First-principles data

Compound  Space group  System  Theory  Remark  Result
AlSb  F-43m  Co on Al's site, in the growth that favours it most, with chemical potentials relative to the elements of -0.6 eV for Co and -0.47 eV for Al  r2SCAN+rVV10 with HSE06 band edges  not checked against measurements  energy of formation for net charge 0 with the electron chemical potential at the VBM 2.29 eV; energy of formation for net charge -1 with the electron chemical potential at the VBM 2.51 eV; energy of formation for net charge -2 with the electron chemical potential at the VBM 4.17 eV; formation energy for E_F in the middle of the band gap 1.63 eV
2H-MoSe2  P63/mmc  Ti on Mo's site, in the growth that favours it most, with chemical potentials relative to the elements of -3.93 eV for Ti and -2.27 eV for Mo  r2SCAN+rVV10 with HSE06 band edges  not checked against measurements  energy of formation for net charge -1 with the electron chemical potential at the VBM 1.44 eV; energy of formation for net charge -2 with the electron chemical potential at the VBM 2.19 eV; formation energy for E_F in the middle of the band gap 0.74 eV
argutite (germanium(IV) oxide)  -  point defect C_Ge, optimal growth conditions for doping, C at -1.89 eV and Ge at -3.25 eV on a chemical-potential scale where the pure elements are 0  r2SCAN with HSE06 band edges  not checked against measurements  energy of formation for net charge +3 with the electron chemical potential at the VBM 2.50 eV; energy of formation for net charge 0 with the electron chemical potential at the VBM 4.17 eV; energy of formation for net charge -1 with the electron chemical potential at the VBM 8.81 eV; formation energy for E_F in the middle of the band gap 4.17 eV
zinc-blende GeSi  F-43m  interstitial Au, in the growth that favours it most, with chemical potentials relative to the elements of -0.02 eV for Au  r2SCAN with HSE06 band edges  a lower state may be missing; not checked against measurements  energy of formation for net charge +1 with the electron chemical potential at the VBM 2.33 eV; energy of formation for net charge 0 with the electron chemical potential at the VBM 3.04 eV; formation energy for E_F in the middle of the band gap 2.88 eV
sphalerite zinc monoselenide  -  point defect W_i, best-case growth conditions for incorporation, μ_W = 0 eV with the elemental standard state as zero  r2SCAN with HSE06 band edges  a lower state may be missing; not checked against measurements  energy of formation for net charge +2 with the electron chemical potential at the VBM 2.86 eV; energy of formation for net charge +1 with the electron chemical potential at the VBM 4.30 eV; energy of formation for net charge 0 with the electron chemical potential at the VBM 6.47 eV; formation energy for E_F in the middle of the band gap 5.28 eV
cubic indium monophosphide  F-43m  point defect Sc_In, optimal growth conditions for doping, Sc at -3.43 eV and In at -0.71 eV on a chemical-potential scale where the pure elements are 0  r2SCAN+rVV10 with HSE06 band edges  not checked against measurements  energy of formation for net charge 0 with the electron chemical potential at the VBM 1.34 eV; energy of formation for net charge -1 with the electron chemical potential at the VBM 3.64 eV; formation energy for E_F in the middle of the band gap 1.34 eV
monoclinic ordered Ga0.125Al0.875N  Cm  point defect Mo_i, chemically ordered alloy, growth conditions giving the lowest formation energy, Δμ(Mo) = -0.16 eV with respect to elemental Mo  r2SCAN with HSE06 band edges  a lower state may be missing; an unsure finite-size correction; not checked against measurements  energy of formation for net charge +6 with the electron chemical potential at the VBM 0.60 eV; energy of formation for net charge +4 with the electron chemical potential at the VBM 1.23 eV; energy of formation for net charge +3 with the electron chemical potential at the VBM 1.78 eV; energy of formation for net charge +2 with the electron chemical potential at the VBM 3.65 eV; formation energy for E_F in the middle of the band gap 8.88 eV
cubic ordered InAs0.25P0.75  P-43m  point defect Se_P, chemically ordered alloy, growth conditions giving the lowest formation energy, Δμ(Se) = -1.31 eV, Δμ(P) = -0.7 eV with respect to elemental Se and P  r2SCAN+rVV10 with HSE06 band edges + a hydrogenic model with r2SCAN's band mass  not checked against measurements  energy of formation for net charge 0 with the electron chemical potential at the VBM 0.41 eV